* Mn3Au4 (I4/mmm), Ti substituting for Mn (14-fold site), 1 in 15: r2SCAN meta-GGA (remark: not the ground state) density of states within about 0.4 eV of the Fermi energy 0.378 states/eV per atom, spin polarization near the Fermi level -13.51 %, net μ_spin per cell 59.92 μ_B, max. atomic spin moment ms 4.290 μ_B
* rhombohedral Nb₃Ru₄Ga (R3̄m): r2SCAN meta-GGA density of states within about 0.4 eV of the Fermi energy 0.858 states/eV per atom
* orthorhombic TiMoCo₆ (Pmm2): optPBE-vdW density of states within about 0.4 eV of the Fermi energy 1.208 states/eV per atom, spin polarization near the Fermi level -35.97 %, max. atomic spin moment ms 1.060 μ_B
* trigonal TaVN (P3m1), bismuth substitutional on tantalum, 1/9 substitution: r2SCAN meta-GGA density of states within about 0.4 eV of the Fermi energy 0.620 states/eV per atom
* orthorhombic Nb₄Al₃ (Cmmm), zinc substitutional on aluminum, 1/12 substitution: HSE06 hybrid DFT density of states within about 0.4 eV of the Fermi energy 0.588 states/eV per atom
* orthorhombic titanium monosilicide (Cmmm), neutral silicon vacancy, calculated in a cell of 32 atoms: DFT (PBEsol) density of states within about 0.4 eV of the Fermi energy 0.661 states/eV per atom
* dhcp Al (P63/mmc), neutral Al vacancy (site 2 of 2), 36-atom cell: r2SCAN+D3(BJ) (remark: doubtful) density of states within about 0.4 eV of the Fermi energy 0.350 states/eV per atom
* cubic Mg₃InO (Pm3̄m): mBEEF density of states within about 0.4 eV of the Fermi energy 0.300 states/eV per atom
* La2IrAu3Ga4 (P-4m2), neutral Au vacancy (5-fold site), 30-atom cell: DFT (PBEsol) density of states within about 0.4 eV of the Fermi energy 0.615 states/eV per atom
* triclinic SrPd₂Bi₂ (P1̄), neutral strontium vacancy, calculated in a cell of 30 atoms: r2SCAN meta-GGA density of states within about 0.4 eV of the Fermi energy 0.474 states/eV per atom
* antiperovskite Ti₃AlC, germanium substitutional on titanium, 1/24 substitution: AM05 density of states within about 0.4 eV of the Fermi energy 0.697 states/eV per atom
* Zr4Ta2C5 (C2/m), Ge substituting for C (site 2 of 3), 1 in 15: HSE06 hybrid DFT density of states within about 0.4 eV of the Fermi energy 0.243 states/eV per atom
* trigonal Ni₂Cu₄Al₉ (P3̄m1), cadmium substitutional on copper (next to 8 Al and 3 Ni), 1/12 substitution: HSE06 hybrid DFT density of states within about 0.4 eV of the Fermi energy 0.190 states/eV per atom
* NiAs-type cobalt monoantimonide, (112̄0) surface, slab thickness = 3.8 Å: r2SCAN meta-GGA density of states within about 0.4 eV of the Fermi energy 0.814 states/eV per atom, spin polarization near the Fermi level -43.95 %, max. atomic spin moment ms 0.968 μ_B
* Ta4MoS3Se7 (Cm), Cl substituting for S (site 1 of 3), 1 in 9: vdW-DF-cx (remark: doubtful: the cells may differ in a second way, such as a distortion that only some of them made, so their differences needn't come from the stated change) density of states within about 0.4 eV of the Fermi energy 0.524 states/eV per atom
* tetragonal BaIrNiAs₂ (I4̄m2), neutral nickel self-interstitial, calculated in a cell of 25 atoms: OFR2 density of states within about 0.4 eV of the Fermi energy 0.567 states/eV per atom
* monoclinic VNbO₄ (Cm): HSE06 hybrid DFT density of states within about 0.4 eV of the Fermi energy 0.066 states/eV per atom, spin polarization near the Fermi level 69.94 %, max. atomic spin moment ms 1.524 μ_B
* monoclinic Co₅Ni₂Al₅ (C2): HSE06 hybrid DFT (remark: doubtful: the cells may be in different spin or electronic states, so their differences needn't come from the stated change) density of states within about 0.4 eV of the Fermi energy 0.271 states/eV per atom, spin polarization near the Fermi level -36.02 %, max. atomic spin moment ms 1.971 μ_B
* trigonal W₃VS₄Se₄ (P3m1): rVV10 density of states within about 0.4 eV of the Fermi energy 0.163 states/eV per atom, spin polarization near the Fermi level -29.49 %, max. atomic spin moment ms 0.798 μ_B
* ZrTi4NbN6 (P3m1), neutral Zr-on-Ti antisite (site 1 of 4), 48-atom cell: DFT (PBEsol) (remark: doubtful: the cells may differ in a second way, such as a distortion that only some of them made, so their differences needn't come from the stated change) density of states within about 0.4 eV of the Fermi energy 0.389 states/eV per atom
* trigonal Au₇In₃ (P3̄c1), palladium substitutional on gold (next to 7 Au and 3 In), 1/42 substitution: vdW-DF3-opt2 density of states within about 0.4 eV of the Fermi energy 0.258 states/eV per atom
* orthorhombic La₂Au₃Al₄Si₂ (Cmmm), neutral interstitial boron, calculated in a cell of 33 atoms: OFR2 density of states within about 0.4 eV of the Fermi energy 0.330 states/eV per atom
* tetragonal Pd₁₂AuIn₃ (P4/mmm), neutral palladium vacancy (site 5 of 5), calculated in a cell of 32 atoms: rev-vdW-DF2 density of states within about 0.4 eV of the Fermi energy 0.796 states/eV per atom
* rock-salt gallium telluride (Fm3̄m), boron substitutional on tellurium, 12.5% B-doped: DFT (PBEsol) density of states within about 0.4 eV of the Fermi energy 0.308 states/eV per atom